Simulation summary

MS0 gives the (100) facet of intermetallic LaPd<sub>4</sub>Sn<sub>2</sub> in P4<sub>2</sub>/mnm (t<sub>film</sub> = 4.0 Å) a work function φ of 4.33 eV.